Computed values

PBEsol gives the band of the Hf-O stretch of OH bonded to Hf (mixed with the bend of OH bonded to Hf; the lower in wavenumber of 2 such; one mode per cell) at the reacting site before the step Hf-O-H* + SiMe3(NMe2) → Hf-O-SiMe3* + HNMe2 (earlier: HfCl4 binds at O-H and loses Cl as HCl, then H2O replaces the grafted group's Cl with OH, releasing HCl (three times)) on SiO₂(101) (α-cristobalite, 4.9 single silanols/nm²) (1.6 nm² cell) (remark: not checked against measurements; less sure, as it couples to atoms that were held; rough, from few k-points) an infrared intensity (per cell, summed over both in-plane directions) of 120 km/mol.